First-principles data

When an O atom (neighbours Zn at 1.96 Å (which has 4 O), In at 2.10 Å (6 O), In at 2.12 Å (5 O), In at 2.30 Å (6 O)) in amorphous In-Ga-Zn-O (In:Ga:Zn = 2:1:1) (defect-free, quenched sample 4) is calculated with r2SCAN ΔSCF (remark: not checked against measurements; a learned potential made the glass), the XPS chemical shift ΔE_b of the O 1s level relative to its mean in the defect-free film is -0.26 eV.
When isolated Cs atom on substrate-free 1H-MoS2 single layer with a through-thickness S divacancy, one S atom missing from each face at the same lateral site (where it lands) is calculated with r2SCAN+rVV10 (remark: this method missed its lab check), the vertical distance from the sheet midplane is 3.72 Å.